single Au adatom on clean α-Al2O3(0001) by PBEsol (remark: the same calculation in r2SCAN+rVV10 missed its lab check on barriers) => ΔE_hop, easy direction 0.253 eV
Mg + Sc system (two neutral atoms in free space), lowest state found, referenced to the free atoms by scalar-relativistic ωB97M-V (remark: not checked against measurements) => interatomic potential at 1 Å 72.07 eV, interatomic potential at 1.1 Å 49.20 eV, interatomic potential at 1.2 Å 33.35 eV, interatomic potential at 1.3 Å 23.03 eV, interatomic potential at 1.4 Å 16.35 eV, interatomic potential at 1.5 Å 11.84 eV
transition state for gas-phase ligand exchange between Ta(CH3)3Cl2 and SiH2Cl2 to give Ta(CH3)2Cl3 and SiH2ClCH3, on the singlet potential energy surface by ωB97X-D3(BJ) => length of the breaking Ta–C bond 2.21 Å, Mayer bond order for the Ta-C bond being cleaved 0.83, length of the breaking Si–Cl bond 2.21 Å, Mayer bond order for the Si-Cl bond being cleaved 0.82, bond-forming Ta···Cl distance 2.71 Å, Ta–Cl Mayer bond order (forming bond) 0.35
the gas-phase dissociative electron attachment e⁻ + SbH2(vinyl) → SbH2 + C2H3⁻ by B2GP-PLYP-D3(BJ)//ωB97X-D3(BJ) (remark: not checked against measurements) => Eth (thermochemical, 0 K) 2.13 eV
Ru2Si (Pnma), r2SCAN structure, axes b < a < c by PBEsol => Sharvin conductance per unit area through the (111) plane 0.635 ×10¹⁵ S/m²
gaseous Ni(CO)2(NH3), name: amminedicarbonylnickel by ωB97X-D3(BJ) => center–ligand internuclear distance R(Ni–C) 1.764 Å, internuclear separation R(Ni–N) 2.062 Å, C–Ni–C valence angle 120 degrees, angle C-Ni-N 120 degrees
gaseous OsF4, name: osmium tetrafluoride by ωB97M-V//ωB97X-D3(BJ) (remark: not checked against measurements) => VDE (anion) 4.26 eV
Cu2O(100) with 5.6 bridging OH per nm² (a model of copper's native oxide), reaction O-H* + Ru(EtCp)(NC4H4) → O-Ru(EtCp)* + pyrrole (Ru(EtCp)(NC4H4) = (ethylcyclopentadienyl)(pyrrolyl)ruthenium), 1.43 nm² cell by optB88-vdW//r²SCAN+rVV10 (remark: not checked against measurements) => energy of the adsorbed products relative to the separated reactants -0.18 eV, energy of the separated products relative to the separated reactants 0.06 eV, product desorption energy 0.24 eV
wurtzite AlN with Ga on 8.33% of the cation sites and Lu on 8.33% of the cation sites, stress-free, one quasi-random Al40Ga4Lu4N48 cell by HSE06 (remark: the same calculation in r2SCAN+rVV10 missed its lab check) => high-frequency dielectric constant perpendicular to the c axis 4.40, high-frequency dielectric constant parallel to the c axis 4.56
one Ni atom on a free-standing 1H-WSe2 sheet with an isolated W vacancy, at the highest point of the minimum-energy path through the sheet by r²SCAN+rVV10 (remark: the saddle is unconfirmed) => height above the mid-plane of the sheet 0.00 Å, net atomic charge of Ni from Bader analysis 0.52 e, Hirshfeld magnetic moment of Ni 0.83 μ_B, M_tot 4 μ_B, distance of closest approach between Ni and Se atoms 2.36 Å, E_def of the sheet 0.30 eV
antipolar orthorhombic (Pbca) ZrO2 with Ca on 3.12% of the cation sites and compensating vacancies on 1.56% of the O sites, clamped to the polar phase's (111) plane at 0% biaxial strain, in its own lowest orientation, one quasi-random Zr31CaO63 cell by r2SCAN (remark: not checked against measurements) => smallest pseudocubic lattice constant 5.062 Å, intermediate-length cell edge in the pseudocubic setting 5.119 Å, longest pseudocubic lattice parameter 5.283 Å
dangling bond of C3≡Si• type near the SiO2 interface with both polar faces of 4H-SiC (model 3), 0.6 Å into the 4H-SiC from interface 1, the Si face, (0001), of 4H-SiC against SiO2, total charge 0, reaction: Si• + H2 → Si-H + H by RPBE (remark: one path at one site in one model; the released atom ends up bonded, not free; the reactants have a lower arrangement; the same calculation in HSE06 missed its lab check) => initial-state energy relative to the isolated neutral dangling bond and gas-phase H2 0.57 eV
B at the Σ13 (31-40)[0001] symmetric tilt grain boundary in hcp Ru, most stable interstitial site, one solute atom per 0.83 nm² by r2SCAN (remark: this method missed its lab check) => E_seg relative to an interstitial site in bulk Ru (negative if bound) -1.81 eV
the third transition state in the aqueous cleavage of the Si-Ge bond of Si(GeH3)2(OH)-GeH3 (a cluster model of SiGe) by HF, 3 further explicit waters, etchant at 1 mol/L, associative path; at this point: 2 H transfers by ωB97M-V/SMD//B3LYP-D4 => intrinsic atomic orbital partial charge on the central silicon atom 1.18 e, IAO partial charge of the leaving germanium atom -0.13 e
tetragonal palladous oxide (P4_2/mmc), r2SCAN lattice parameters and atomic positions by PBEsol (remark: it has a gap, or nearly one, in some functional, so may be no metal) => product of bulk resistivity and electron mean free path for current along a, with constant mean free path 39.6 ×10⁻¹⁶ Ω m², ρλ along the c axis at constant λ 63.4 ×10⁻¹⁶ Ω m², resistivity-mean free path product ρλ in the constant-λ approximation (from the orientationally averaged conductivity) 45.3 ×10⁻¹⁶ Ω m²
gaseous Ni(CO)3(N2), name: tricarbonyl(dinitrogen)nickel by binary-encounter-Bethe (BEB) theory on Hartree-Fock orbitals with an ωB97M-V threshold (remark: not checked against measurements; its ionization threshold is unsure; Hartree-Fock's electronic state may differ from DFT's) => total electron impact ionisation cross-section at 10 eV 0.248 Å², total electron impact ionisation cross-section at 12 eV 0.541 Å², total electron impact ionisation cross-section at 15 eV 1.09 Å², total electron impact ionisation cross-section at 20 eV 2.55 Å², total electron impact ionisation cross-section at 30 eV 6.57 Å², total electron impact ionisation cross-section at 50 eV 10.9 Å²
polar orthorhombic (Pca21) HfO2 with Ba on 3.12% of the cation sites and compensating vacancies on 1.56% of the O sites, clamped to the polar phase's (111) plane at +2% biaxial strain, in its own lowest orientation, one quasi-random Hf31BaO63 cell by r²SCAN+rVV10 (remark: not checked against measurements) => smallest pseudocubic lattice constant 5.062 Å, intermediate-length cell edge in the pseudocubic setting 5.101 Å, longest pseudocubic lattice parameter 5.301 Å
amorphous In-Zn mixed oxide with a molar In-to-Zn ratio of 1:5, In atom (bonded to 5 O; 3.35 Å from the defect) at an O vacancy (charge 0; the missing O was bonded to 4 Zn; nearest metals Zn at 1.5 Å, Zn at 1.8 Å, Zn at 2.0 Å, Zn at 2.4 Å and Zn at 3.2 Å) by HSE06 on r²SCAN geometries (remark: such values missed their lab check, which had only other elements; a learned potential made the glass) => ¹¹⁵In nuclear quadrupole coupling constant (C_Q) 132 MHz
ferroelectric lithium metaniobate, ruthenium at an interstitial site (Ru_i) by r²SCAN with HSE06 band edges (remark: a lower state may be missing; an unsure finite-size correction; a charge may not be stable; the guest may have taken a host atom's site; such peaks were too low in GaN) => luminescence peak if a centre of charge +3 captures a hole radiatively 1.74 eV
amorphous In-Zn oxide (In:Zn = 1:2), O atom (bonded to 2 In and 2 Zn at 2.01 to 2.23 Å), defect-free, quenched sample 2 by r2SCAN (remark: such values missed their lab check; a learned potential made the glass) => ¹⁷O quadrupole coupling C_Q (eQV_zz/h) 6.34 MHz, asymmetry parameter η of the electric field gradient tensor 0.45
amorphous TiO2 with 4.1 OH/nm², reaction C5H7O2* + H2 → Hacac + H* at a full inhibitor layer of acetylacetone (enol) (bound by Hacac + OH* → C5H7O2* + H2O; 2.0 per nm²), in-plane cell area 1.46 nm² by r²SCAN+rVV10 (remark: one patch of a glass that a learned potential made) => Bader charge of the reacting Ti atom at the transition state 2.30 e
polar Pca2₁ HfO2 containing Be on 3.12% of cation sites together with compensating O-site vacancies on 1.56% of O sites, (001) thin film under +2% biaxial strain, one quasirandom Hf31BeO63 supercell by HSE06 on r²SCAN+rVV10 geometries (remark: not checked against measurements) => calculated band gap Eg (counting any defect levels) 5.33 eV
fluorinated wurtzite ZnO(10-10), with 11.9 F per nm², ligand transfer F* + Sn(acac)2 → acac* + SnF(acac), which hands acac to a top Zn atom (originally bonded to 4 F and 1 O), 1.34 nm² cell by rev-vdW-DF2//r²SCAN+rVV10 (remark: not checked against measurements; the surface is metastable, as it has a lower form) => adsorption energy before reaction (negative if bound) -1.37 eV, ΔE from separated reactants to adsorbed products, prior to desorption -1.79 eV, energy change of reaction at infinite separation of reactants and products, using the lowest-energy form of the surface found -0.75 eV
Si(111):H with a single H on every topmost Si atom, Cl atom (bonded to Si of the surface; one of 2 alike) of reacted Cl2 (split into 2 × Cl (on Si)), adsorbed at an areal density of 0.87/nm² by r²SCAN on r²SCAN+rVV10 geometries (remark: other products may be lower) => Bader charge on Cl in the ground state -0.74 e, final-state partial charge on Cl from Bader analysis, including the charge of the core hole -0.03 e, number of electrons gained by the adsorbate on core-hole formation from Bader analysis, which overestimates the charge transfer 0.25, full span of initial-state Cl 2p3/2 XPS shifts within the set of like atoms (highest − lowest) 0.27 eV